Computed values

With BEEF-vdW on rev-vdW-DF2 geometries, we obtain for an ordered monolayer of the phosphonic acid C11H25O3P (R-PO(OH)2 → RPO3H* + ½ H2, R = undecyl) on clean Ag(111) (4.63 molecules per nm², 1 per cell) (remark: not checked against measurements) a SAM formation energy per molecule vs the unfunctionalized surface and gas-phase precursor (negative if exothermic) of -1.25 eV and a φ (uncoated substrate) of 4.65 eV.
With RPBE on rescaled r2SCAN geometries, we obtain for a self-supporting film (orientation (101), thickness 0.39 nm) of ditantalum silicide (Ta2Si) (I4/mcm) (6 atomic layers, both faces Ta-terminated and cut 0.34 Å above the next Si layer, 300 K, current along [1-1-1]) (remark: not checked against measurements) a ballistic conductance per unit width for a Fermi level shift of -0.2 eV of 3.40 G₀/nm, a ballistic conductance per unit width for a Fermi level shift of -0.1 eV of 2.84 G₀/nm, a ballistic conductance per unit width for a Fermi level shift of +0.1 eV of 2.00 G₀/nm and a ballistic conductance per unit width for a Fermi level shift of +0.2 eV of 1.92 G₀/nm.
Calculations on a Cu-for-Ti substitution in rutile titanium dioxide (net spin 5 μB at charge +2 and 4 μB at charge +1, in a metastable form at charge +1) with DD-r2SCAN (remark: the same atoms are lower as another defect; depends on the cell's size; the host also self-traps holes; such values missed their lab check) yield a Franck-Condon photoionization energy for hole release from charge +2 of 1.61 eV.
Calculations on an Al-for-Ga substitution paired with a vacant O site in beta-gallium oxide (C2/m) (on the Ga site with 6 O neighbours at a mean 2.00 Å and the O site with 4 Ga neighbours at a mean 2.01 Å, net spin 0 μB at charge +2 and 1 μB at charge +1, in a metastable form at charge +1) with hybrid DFT (HSE06) (remark: one charge is never the lowest (negative U); it has rearranged away from the named sites; the pair isn't bound at some charges; the host also self-traps holes; from an extrapolated curve; such barriers missed their lab check, and real ones can be far lower) yield a Marcus barrier for hole capture in charge state +1 of 2.24 eV.